Simulation summary

Cu1 Ge4 Ni3 Y2 in P-4m2, tetragonal, neutral V_Ge (site 1 of 3), supercell size: 30 atoms
functional: r²SCAN
electronic density of states near the Fermi level (within about 0.4 eV): 0.489 states/eV per atom